Simulation summary

We ran r²SCAN on HSE06 geometries on a defect pair of a Zr-on-Hf substitution and interstitial O in o-HfO2 (Pca21) (charge +1, spin 1/2, about C1 symmetry, nucleus: O with 3 Hf at 2.12 to 2.21 Å and 1 Zr at 2.30 Å, 2.55 Å from the atom with the most spin) (remark: this charge is never the stable one; the electron may be partly the host's own; in a test radical the isotropic part was over 25% off the all-electron value) and found that its ¹⁷O hyperfine coupling (Axx + Ayy + Azz)/3 is -4.57 MHz and its axial component of the ¹⁷O hyperfine tensor, (A∥ − A_iso)/2 is -3.47 MHz. We ran DD-PBE0 on HSE06 geometries on a Bi-on-Al substitution in sapphire (Al2O3) (charge +1, spin 1/2, about C3 symmetry, nucleus: O with 3 Al at 1.87 to 2.01 Å and 1 Bi at 2.22 Å, 2.22 Å from the atom with the most spin, mean of 3 alike) and found that its ¹⁷O hyperfine coupling (Axx + Ayy + Azz)/3 is -20.9 MHz, its axial component of the ¹⁷O hyperfine tensor, (A∥ − A_iso)/2 is -10.4 MHz, its ¹⁷O CQ is 2.41 MHz and its site spin magnetisation (Voronoi-cell integration) is 0.056 electrons.